DFT results

Task: estimate the r2SCAN+rVV10 result for ScPd$_2$Au in Pmmn.
Answer: bulk modulus 160 GPa

Q: What does DD-RSH-CAM with spin-orbit coupling give for CdBe4Te5 in I-4m2?
A: The theoretical excess of the least direct gap over the band gap by DD-RSH-CAM is 0.00 eV.

Task: estimate the r2SCAN+rVV10 result for Bi$_4$Te$_3$Se$_3$ in R3m.
Answer: density 7.56 g/cm³, energy above competing phases 1 meV/atom and cohesive energy 2.95 eV/atom

Task: estimate the DFT (LDA) result for TaFeSi in Pnma.
Answer: mean energy of a set of vacancies 2.54 eV

Q: What does DFT-r2SCAN give for W3Ru5B2 in P2/m (no spin)?
A: The density is 14.01 g/cm³, the cohesive energy is 6.91 eV/atom and the states at Fermi level is 0.567 per eV per atom.

Task: estimate the DFT-PBEsol result for the (10-12) surface of Zr2Ni3Si in P63/mmc (no spin).
Answer: work function 3.48 eV

Task: estimate the DFT-r2SCAN result for LiBaCa2 in P4mm.
Answer: density 2.17 g/cm³, energy above competing phases 27 meV/atom, cohesive energy 1.93 eV/atom and states at Fermi level 0.77 per eV per atom

Task: estimate the DFT-r2SCAN result for the neutral Co vacancy in B2 FeCo (Co-rich limit).
Answer: formation energy 2.01 eV

Q: What does DFT-r2SCAN give for TiCu4 in Pnma (no spin)?
A: The volume is 12.3 Å³/atom.

Task: estimate the DFT-r2SCAN result for La$_3$Mg$_4$Rh$_4$ in Immm.
Answer: net magnetic moment 0.00 μB/atom

Task: estimate the r2SCAN+rVV10 result for β-pyrochlore CsOs$_2$O$_6$.
Answer: bulk modulus 146 GPa

Task: estimate the r2SCAN+rVV10 result for Bi$_7$RhSb$_{24}$Se$_{48}$ in Cm.
Answer: volume 28.3 Å³/atom

Task: estimate the DFT-r2SCAN result for La$_4$O$_4$SeS$_2$ in Amm2.
Answer: formation energy -3.14 eV/atom

Q: What does r2SCAN+rVV10 give for KIn$_2$Ga$_2$ in I4/mmm?
A: The net magnetic moment is 0.00 μB/atom.

Task: estimate the DFT-HSE06 result for Ca5Si2N6 in C2/m.
Answer: theoretical band gap 3.72 eV

Q: What does DD-r2SCANH with spin-orbit coupling give for BaGe$_7$P$_{10}$ in P1?
A: The excess of the least direct gap over the band gap by DD-r2SCANH is 0.23 eV.

Task: estimate the r2SCAN+rVV10 result for Zn$_4$MnS$_5$ in P3m1.
Answer: theoretical band gap 2.15 eV

Q: What does r2SCAN+rVV10 give for the (11-1) surface of alpha-SrSiO3 in C2/c?
A: The surface energy is 0.97 J/m2.

Task: estimate the RPBE result for In$_5$Se in C2/m (remark: relaxed again to a c axis 7% longer than its try's).
Answer: adsorption energy of H by RPBE 0.41 eV and adsorption energy of H less that of OH by RPBE 0.33 eV

Task: estimate the r2SCAN+rVV10 result for CuMgInTe$_3$(201) in Cm (remark: may be polar).
Answer: surface energy 0.50 J/m2

Q: What does r2SCAN+U+rVV10 give for Mg$_7$Sb$_{10}$O$_{18}$Br$_8$ in P$\bar{1}$?
A: The bulk modulus is 31 GPa.

Task: estimate the DFT-r2SCAN result for Ti$_2$Ga$_5$ in Cmcm.
Answer: density 6.75 g/cm³, energy above competing phases 41 meV/atom, cohesive energy 3.76 eV/atom and states at Fermi level 0.48 per eV per atom

Q: What does DFT-r2SCAN give for Cu$_2$MgSiSeS$_3$ in Pmn2$_1$?
A: The density is 3.79 g/cm³, the energy above competing phases is 12 meV/atom and the cohesive energy is 3.99 eV/atom.

Task: estimate the DFT-HSE06 result for YInO3 in Ibca.
Answer: net magnetic moment 0.00 μB/atom